When CdPdTe (space group F-43m) is calculated with DFT-PBE, the density is 8.22 g cm⁻³, the cohesive energy is 2.63 eV atom⁻¹ and the D(E_F) is 0.29 per eV per atom.
When NdNiSb (space group P4/nmm) is calculated with DFT-r2SCAN, the density is 7.99 g cm⁻³, the energy relative to competing phases is 96 meV atom⁻¹ and the D(E_F) is 0.40 per eV per atom.
When La2HfTe5 (space group C2/m) is calculated with r²SCAN+rVV10, the density is 7.16 g cm⁻³, the cohesive energy is 4.95 eV atom⁻¹ and the D(E_F) is 0.10 per eV per atom.
When orthorhombic Ag2SO4 is calculated with r²SCAN+D4, the density is 5.49 g cm⁻³ and the energy relative to competing phases is -104 meV atom⁻¹. As measured, Ag2SO4 (Fddd) has a density of 5.45 g/cm³ (orthorhombic, 302.4 K).
When the U-Co compound UCo (space group Pm-3m, no. 221) is calculated with DFT-r2SCAN, the density is 13.67 g cm⁻³, the cohesive energy is 4.95 eV atom⁻¹ and the D(E_F) is 2.14 per eV per atom. When UCo (body-centered cubic, I213) is measured, the density is 15.37 g/cm³.
We ran DFT-r2SCAN on ScNbO4 (scandium niobium oxide) (space group P-421m, no. 113) and found that its density is 4.71 g cm⁻³, its energy relative to competing phases is 30 meV atom⁻¹ and its cohesive energy is 6.97 eV atom⁻¹.
We ran DFT-r2SCAN on ThOSe (space group P4/nmm, no. 129) and found that its density is 9.42 g cm⁻³, its energy relative to competing phases is -98 meV atom⁻¹ and its cohesive energy is 6.99 eV atom⁻¹. Experiment gives it a density of 9.49 g/cm³ (PbFCl type, X-ray density, X-ray diffraction).
When Ho2RhSi3 (space group P63/mmc) is calculated with DFT-r2SCAN, the density is 7.68 g cm⁻³, the energy relative to competing phases is -35 meV atom⁻¹ and the D(E_F) is 0.25 per eV per atom.
We ran DFT-r2SCAN on VOs2Be (space group Fm-3m) and found that its density is 14.74 g cm⁻³, its energy relative to competing phases is 32 meV atom⁻¹, its cohesive energy is 6.49 eV atom⁻¹ and its D(E_F) is 0.49 per eV per atom.
When CsRbNiF6 (cesium rubidium nickel fluoride) (space group F-43m, no. 216) is calculated with DFT-r2SCAN, the density is 3.96 g cm⁻³, the energy relative to competing phases is 8 meV atom⁻¹ and the cohesive energy is 3.75 eV atom⁻¹.
We ran DFT-r2SCAN on chalcopyrite AgInS2 (space group I-42d) and found that its density is 4.83 g cm⁻³, its energy relative to competing phases is -31 meV atom⁻¹ and its cohesive energy is 3.37 eV atom⁻¹. When it is measured, the density is 5 g/cm³ (chalcopyrite, low-temperature form).
We ran r²SCAN+rVV10 on TlAgI2 (thallium silver iodide) (space group I4/mcm, no. 140) and found that its density is 7.14 g cm⁻³, its energy relative to competing phases is -2 meV atom⁻¹ and its cohesive energy is 2.62 eV atom⁻¹.
When TaS2 (tantalum sulfide) (space group R-3m, no. 166) is calculated with rev-vdW-DF2, the density is 6.88 g cm⁻³ and the D(E_F) is 0.492 per eV per atom. As measured, TaS2 (trigonal) has a density of 7.1 g/cm³ (powder, pyknometric).
When SrAlB3O7 (space group Cmme) is calculated with DFT-r2SCAN, the density is 4.07 g cm⁻³, the energy relative to competing phases is -12 meV atom⁻¹ and the cohesive energy is 6.62 eV atom⁻¹.
When GdIBr2 (space group C2/m, no. 12) is calculated with r²SCAN+rVV10, the density is 4.82 g cm⁻³, the energy relative to competing phases is 21 meV atom⁻¹ and the cohesive energy is 4.10 eV atom⁻¹.
We ran DFT-r2SCAN on Na2NiH6 (sodium nickel hydride) (space group Fm-3m, no. 225) and found that its density is 2.11 g cm⁻³, its energy relative to competing phases is -23 meV atom⁻¹ and its cohesive energy is 2.56 eV atom⁻¹.